First-principles data

When substitutional In complexed with a monovacancy in diamond cubic silicon (charge 0, spin 1/2, about C2h symmetry, nucleus: Si with 3 Si at 2.35 to 2.38 Å and 1 In at 2.86 Å, with the most spin, mean of 2 alike) is calculated with HSE (remark: sensitive to the k-mesh; the isotropic part lacks core polarization), the weakest principal silicon-29 hyperfine coupling is -164 MHz, the ²⁹Si principal hyperfine coupling constant (intermediate in magnitude) is -165 MHz and the silicon-29 hyperfine interaction along the principal axis of strongest coupling is -234 MHz. We ran HSE on Fe replacing Si in 4H-silicon carbide (space group P63mc, No. 186) (4H polytype, charge +1, spin 3/2, on the hexagonal site of Si, about C3v symmetry, nucleus: Si with 4 C at 1.87 to 1.91 Å, 3.09 Å from the atom with the most spin, mean of 6 alike) (remark: the ground state is unsure; the isotropic part lacks core polarization) and found that its weakest principal silicon-29 hyperfine coupling is -8.92 MHz, its ²⁹Si principal hyperfine coupling constant (intermediate in magnitude) is -9.54 MHz and its silicon-29 hyperfine interaction along the principal axis of strongest coupling is -11.2 MHz.